Q: What does r2SCAN+rVV10 give for a surface Ru atom (bonded to 9 Ru, and to O of the adsorbate; 0.1 Å above the adsorbate-free surface's top heavy atom; one of 3 alike) beside intact adsorbed Hf(OMe)4 on pristine Ru(0001) (surface coverage 0.99 nm⁻²)?
A: The minimum Ru–Ru bond length is 2.63 angstrom, the largest bond length d(Ru–Ru) is 2.76 angstrom and the r(Ru_surf–O_ads) is 2.15 angstrom.